Simulation summary

Formula; Symmetry; System; Method; Remark; Integrated spin magnetization in the atom's Voronoi volume [electrons]
Si; -; S–C defect pair (S_Si–C_i), charge +1, spin 1/2, about Cs symmetry, nucleus: Si with 4 Si at 2.34 to 2.36 Å, 3.37 Å from the atom with the most spin, mean of 2 alike; r2SCAN on HSE06 geometries; -; 0.034
4H-SiC; -; O–H defect pair (O_C–H_i), 4H polytype, charge 0, spin 1/2, on the quasi-cubic site of C, about C1 symmetry, nucleus: Si with 4 C at 1.86 to 1.89 Å, 2.93 Å from the atom with the most spin; DD-PBE0 on HSE06 geometries; this charge is never the stable one; 0.029
monoclinic HfO2; -; S replacing O (SO), charge +3, spin 1/2, on the O site with 3 Hf at a mean 2.08 Å, about C1 symmetry, nucleus: Hf with 7 O at 2.02 to 2.24 Å and 1 S at 3.23 Å, 3.23 Å from the atom with the most spin; PBEsol on HSE06 geometries; this charge is never the stable one; 0.004
beta-Si3N4; P63/m; interstitial Ta, charge 0, spin 1/2, about S6 symmetry, nucleus: Si with 4 N at 1.74 to 1.76 Å, 2.76 Å from the atom with the most spin, mean of 6 alike; PBEsol on HSE06 geometries; -; 0.001